Calculated properties

DFT-r2SCAN gives monoclinic RhAu₂Zn₆ in No. 12 a lightness in the CIE L*a*b* color space of 80, a CIE a* of 0.00, a b* (CIELAB color) of -2 and a chroma (C*ab) of 2. DFT-r2SCAN predicts that orthorhombic BaBiO₂I in No. 63 has a second-order elastic constant C11 of 87.1 GPa, a second-order elastic constant C12 of 21.3 GPa, a second-order elastic constant C13 of 23.5 GPa, a second-order elastic constant C22 of 37.3 GPa, a second-order elastic constant C23 of 23.6 GPa and a second-order elastic constant C33 of 109 GPa. DFT-r2SCAN predicts that orthorhombic Sr₂BiO₄ in No. 55 has a formation enthalpy of -2.3 eV/atom. DFT-r2SCAN gives Y3Mg3CuAgGa in P-6 a Fermi-level density of states of 0.69 per eV per atom. DFT-r2SCAN predicts that tetragonal TiAg₃Zn₁₂ in No. 123 has a Ti 3d electron count per atom (filled states) of 3.5, an occupied Ti 3d band centre relative to EF of -1.43 eV, an Ag 4d electron count per atom (filled states) of 9.8, an occupied Ag 4d band centre relative to EF of -5.76 eV, a Zn 3d electron count per atom (filled states) of 10 and an occupied Zn 3d band centre relative to EF of -7.87 eV. r²SCAN+rVV10 shifted to the HSE06 gap predicts that monoclinic K₃PmDy₂S₆ in No. 12 has a refractive index n for 589 nm light polarised normal to (001) of 2.17, a refractive index for 589 nm light polarised parallel to the b-axis of 2.31 and a RI at 589 nm (along a) of 2.31. DFT-r2SCAN gives orthorhombic Y₃Ir₂Zn₉ in No. 71 an Im ε_inter at ħω = 0.5 eV of 96, an Im ε_inter at ħω = 0.75 eV of 54, an Im ε_inter at ħω = 1 eV of 41, an Im ε_inter at ħω = 1.25 eV of 34, an Im ε_inter at ħω = 1.5 eV of 27 and an Im ε_inter at ħω = 2 eV of 15. DFT-r2SCAN gives trigonal Mn₃CrTe₄ in No. 164 a ⟨ε2^inter⟩ (800–2500 nm) of 7.2.